Computed values

crystal, case, theory, remark, result
the gas-phase reaction CH3CH2SH + Si(CH3)(OSiH3)3 → CH4 + Si(OSiH3)3(SCH2CH3), second reactant: a molecular model of a methyl; surface modeled: a low-k organosilicate, PW6B95-D3(BJ)//ωB97X-D3(BJ), not checked against measurements, reaction enthalpy at 298 K -56.2 kJ/mol
"near-interfacial V_O in an amorphous HfO2/InGaZn4O7 bilayer, both layers amorphous", "0.9 Å from interface 2 in a-InGaZn4O7, coordinated by 1 Hf, 1 In and 2 Zn", DFT (r2SCAN), one site in one model; shallow levels aren't counted; a nearby site is lower; a lower state of another sort isn't counted; a lower structure may be missing, stable charge with the Fermi level at the VBM of amorphous InGaZn4O7 2 e; stable charge with the Fermi level at the CBM of amorphous InGaZn4O7 0.00 e
surface reaction [Mo(CH3C(CH2)(CH3)N)((CH3)3CN)]_ad → [Mo((CH3)3CN)]_ad + [CH3C(CH2)(CH3)N]_ad on the (110) facet of Mo, -, r2SCAN+rVV10//rev-vdW-DF2, "the same calculation in rev-vdW-DF2 missed its lab check; a ligand is bound by another atom than usual; the saddle has no imaginary mode on a rigid slab; the barrier may be too low, as DFT didn't follow the whole path", activation barrier from the adsorbed reactant 0.95 eV
C-type Y2O3, "Ge atom occupying an Y lattice site (Ge_Y), net charge -1, on the yttrium lattice site with 6 Y–O bonds of 2.28 Å", DFT (r2SCAN), "such values missed their lab check, which had only other elements", "initial-state Y 3d binding-energy shift from the perfect crystal (mean over 2 atoms 3.3 Å from the defect's centre) -0.18 eV; initial-state Y 3d binding-energy shift from the perfect crystal (one atom 3.5 Å from the defect's centre, the lower in value of 2 sorts there) -0.43 eV; initial-state Y 3d binding-energy shift from the perfect crystal (one atom 3.5 Å from the defect's centre, the higher in value of 2 sorts there) -0.18 eV; initial-state Y 3d binding-energy shift from the perfect crystal (mean over 2 atoms 3.8 Å from the defect's centre, the lower in value of 2 sorts there) -0.55 eV; initial-state Y 3d binding-energy shift from the perfect crystal (one atom 3.8 Å from the defect's centre, the higher in value of 2 sorts there) -0.09 eV; initial-state Y 3d binding-energy shift from the perfect crystal (mean over 2 atoms 3.9 Å from the defect's centre) -0.10 eV"